Simulation summary

[r2SCAN on HSE06 geometries] c-BN, substitutional vanadium on the B site, charge 0, spin 1, about Td symmetry, nucleus: B with 4 N at 1.56 Å, 3.61 Å from the atom with the most spin, mean of 6 alike: e²qQ/h for ¹¹B = -0.05 MHz, N↑ − N↓ in the atom's Voronoi cell = 0.000 electrons